Q: What does PET-OMAD-S (machine-learned potential) give for Cd3BeS3Se (R3m)?
A: The lowest optical phonon at the zone centre (negative if imaginary) is 52.82 cm⁻¹.

Q: What does DFT-PBEsol give for TiNbRu2 (Fm-3m, #225) (at 5 GPa)?
A: The lowest optical phonon at the zone centre (negative if imaginary) is 187.4 cm⁻¹.

Task: estimate the DFT (r2SCAN) result for RhAl3 (P4/mmm, #123).
Answer: lowest optical phonon at the zone centre (negative if imaginary) 121.1 cm⁻¹

Q: What does SevenNet-0 (machine-learned potential) give for Nb2CGa MAX phase?
A: The lowest optical phonon at the zone centre (negative if imaginary) is 56.24 cm⁻¹.

Task: estimate the DFT (r2SCAN) result for GaAl2AsSb2 (Imm2, #44) (at 3 GPa).
Answer: lowest optical phonon at the zone centre (negative if imaginary) 65.32 cm⁻¹

Q: What does PET-MAD-S 1.6 (machine-learned potential) give for Cd3Zn3S4Se2 (P3m1, #156)?
A: The lowest optical phonon at the zone centre (negative if imaginary) is 26.29 cm⁻¹.

Q: What does PET-OMAD-S+D3(BJ) (machine-learned potential) give for BiSbS3 (R3m)?
A: The lowest optical phonon at the zone centre (negative if imaginary) is 50.20 cm⁻¹.

Task: estimate the PET-OMat-S (machine-learned potential) result for potarite (PdHg) (+1.5% biaxial strain in the (001) plane).
Answer: lowest optical phonon at the zone centre (negative if imaginary) 115.3 cm⁻¹

Task: estimate the PBE+D3(BJ) result for Y2S2Se (P-3m1).
Answer: lowest optical phonon at the zone centre (negative if imaginary) -38.49 cm⁻¹

Q: What does SevenNet-l3i5 (machine-learned potential) give for MgCu4O5 (P63mc) (remark: doubtful: it relaxed to a cell whose proportions differ from the given one's by over 8%)?
A: The lowest optical phonon at the zone centre (negative if imaginary) is 20.84 cm⁻¹.

Task: estimate the DFT (LDA) result for Y2GaAl3N6 (P3m1, #156).
Answer: lowest optical phonon at the zone centre (negative if imaginary) 75.52 cm⁻¹

Q: What does MEAM (force field) give for rock-salt titanium nitride (Fm-3m, #225) (+1% uniaxial strain along [001], other dimensions held)?
A: The lowest optical phonon at the zone centre (negative if imaginary) is 425.8 cm⁻¹.

Task: estimate the DFT-PBEsol result for MgCd2ZnS4 (P3m1).
Answer: lowest optical phonon at the zone centre (negative if imaginary) 34.30 cm⁻¹, mean electronic relative permittivity 5.613 and long-wavelength refractive index (mean over directions) 2.369

Q: What does DFT-PBE give for Hg4Te3Se (P-43m, #215)?
A: The lowest optical phonon at the zone centre (negative if imaginary) is 12.78 cm⁻¹.

Q: What does SevenNet-0 (machine-learned potential) give for ScBN2 (R-3m, #166)?
A: The lowest optical phonon at the zone centre (negative if imaginary) is -753.7 cm⁻¹.

Task: estimate the DFT (LDA) result for SnGeS2 (P4/nmm, #129).
Answer: lowest optical phonon at the zone centre (negative if imaginary) 28.67 cm⁻¹

Task: estimate the PBEsol+D3 result for rock-salt cesium fluoride (Fm-3m, #225) (+3% biaxial strain in the (001) plane).
Answer: lowest optical phonon at the zone centre (negative if imaginary) 103.6 cm⁻¹

Task: estimate the GFN1-xTB (tight binding) result for In2AsP (P-4m2, #115) (+1.2% biaxial strain in the (001) plane).
Answer: lowest optical phonon at the zone centre (negative if imaginary) 35.99 cm⁻¹

Q: What does DFT-PBEsol give for Sc2InAl2N5 (R-3m, #166) (-1% uniaxial strain along [0001])?
A: The lowest optical phonon at the zone centre (negative if imaginary) is 114.9 cm⁻¹.

Q: What does MACE-MPA-0 (machine-learned potential) give for scandium tantalate (I-4m2, #119)?
A: The lowest optical phonon at the zone centre (negative if imaginary) is 93.33 cm⁻¹.

Task: estimate the PET-OMat-S (machine-learned potential) result for Cd3Hg3Zn2Se8 (Cmm2, #35) (+0.8% biaxial strain in the (001) plane).
Answer: lowest optical phonon at the zone centre (negative if imaginary) 22.64 cm⁻¹

Task: estimate the DFT (LDA) result for tantalum pentoxide (Cmmm, #65) (+1% uniaxial strain along [010]).
Answer: lowest optical phonon at the zone centre (negative if imaginary) 26.55 cm⁻¹

Task: estimate the DFT (r2SCAN) result for LiMgAuSn (F-43m, #216).
Answer: lowest optical phonon at the zone centre (negative if imaginary) 102.1 cm⁻¹

Task: estimate the MACE-MPA-0 (machine-learned potential) result for SrCaZr2O6 (I-42m).
Answer: lowest optical phonon at the zone centre (negative if imaginary) -134.9 cm⁻¹

Task: estimate the PET-OMat-S (machine-learned potential) result for NbFeN2 (P-4m2, #115).
Answer: lowest optical phonon at the zone centre (negative if imaginary) 142.3 cm⁻¹

Task: estimate the MACE-MPA-0 (machine-learned potential) result for Pt2CuAl (P4/mmm, #123) (+2.4% uniaxial strain along [001]).
Answer: lowest optical phonon at the zone centre (negative if imaginary) 94.65 cm⁻¹

Q: What does DFT-PBE give for oldhamite (calcium sulfide) (+1% uniaxial strain along [001])?
A: The lowest optical phonon at the zone centre (negative if imaginary) is 198.6 cm⁻¹, the mean electronic relative permittivity is 4.977, the long-wavelength refractive index (mean over directions) is 2.231 and the birefringence (extraordinary less ordinary index) is -0.007.

Q: What does MACE-MPA-0+D3(BJ) (machine-learned potential) give for cubic perovskite lanthanum aluminate (+0.75% biaxial strain in the (001) plane)?
A: The lowest optical phonon at the zone centre (negative if imaginary) is 130.7 cm⁻¹.

Q: What does PET-MAD-S 1.6 (machine-learned potential) give for HfTiSe4 (Pc, #7)?
A: The lowest optical phonon at the zone centre (negative if imaginary) is 63.93 cm⁻¹.

Task: estimate the DFT-PBEsol result for a two-dimensional crystal of In2SeS.
Answer: lowest optical phonon at the zone centre (negative if imaginary) 38.84 cm⁻¹

Task: estimate the CHGNet 0.3.0 (machine-learned potential) result for Mg2CrWO8 (Amm2, #38).
Answer: lowest optical phonon at the zone centre (negative if imaginary) 75.85 cm⁻¹

Q: What does SevenNet-l3i5 (machine-learned potential) give for LiAuCl2 (Amm2) (remark: doubtful: it relaxed to a cell whose proportions differ from the given one's by over 8%)?
A: The lowest optical phonon at the zone centre (negative if imaginary) is -51.78 cm⁻¹.